Task: estimate the HSE06-D3(BJ)//r2SCAN+rVV10 result for the reaction O-H* + Hf(NMe2)4 → O-Hf(NMe2)3* + HNMe2 (Hf(NMe2)4 = tetrakis(dimethylamido)hafnium) at a full inhibitor layer of benzoic acid (bound by PhCOOH + OH* → C7H5O2* + H2O; 5.0 per nm²) on a-HfO2 (6.7 OH/nm²) (1.19 nm² surface unit cell) (remark: not checked against measurements; from a constrained structure, not a true saddle; one patch of a glass that a learned potential made).
Answer: E_TS − E(separated reactants) 8.48 eV, activation energy E_a referenced to the adsorbed state 9.27 eV and transition-state energy difference between the inhibited and uninhibited surfaces (inhibited − uninhibited, each at its best site) 10.53 eV